Computed values

crystal, case, method, remark, "infrared intensity (per cell, field normal to the surface) [km/mol]"
OH-terminated α-cristobalite SiO2(101) with 4.9 single Si-OH groups per nm², "band of the O-H stretch of hydrogen-bonded OH2 bonded to La (one mode per cell) at the reacting site after the step La-O-H* + Hf(NMe2)4 → La-O-Hf(NMe2)3* + HNMe2 (earlier: LaCp3 binds at O-H and loses Cp as CpH, then H2O replaces the grafted group's Cp with OH, releasing CpH (twice)), cell area 1.6 nm²", rev-vdW-DF2, "not checked against measurements; other bonds also changed, which the equation doesn't show; the product may have lower forms", 310